Computed values

r2SCAN predicts that Sr2GeO4 (Pna2_1, #33) has an electronic contribution to the dielectric constant of 3.21, a min ω_opt(Γ) of 55 cm⁻¹, a maximum zone-center phonon frequency with LO-TO splitting of 825 cm⁻¹ and an average frequency of the IR-active modes of 144 cm⁻¹.
r2SCAN predicts that LaCsF4 (P4/mmm, #123) (remark: without LO-TO splitting) has a maximum zone-center phonon frequency (no LO-TO splitting) of 367 cm⁻¹.